{"compound": "CoB", "space_group": "Pnma", "system": "(110) surface, 7.8 Å film", "method": "r2SCAN", "density of states within about 0.2 eV of the Fermi level [states/eV per atom]": 0.489}
{"compound": "Co12HfTiSi8", "space_group": "P-6m2", "method": "PBEsol", "volume [Å³ per atom]": 11.4}
{"compound": "ZrSnS4", "space_group": "Cm", "system": "2D sheet, 4 ML", "method": "rVV10", "ionization energy [eV]": 6.54}
{"compound": "hcp Ni", "space_group": "P63/mmc", "system": "Ga_Ni, substituted fraction x = 1/36", "method": "PBEsol", "density of states within about 0.4 eV of the Fermi level [states/eV per atom]": 1.584, "spin polarisation near the Fermi level [%]": -65.96, "net spin moment of the cell [μB]": 20.65, "largest spin moment on one atom [μB]": 0.689}